Computed values

HSE06 hybrid DFT predicts that AgInW2O8 in P2/c, monoclinic has a static relative permittivity of 13.8.
r2SCAN+rVV10 gives As4O5Cl2 in P21/c, monoclinic a modulus of rigidity of 8 GPa and an E-modulus of 19 GPa.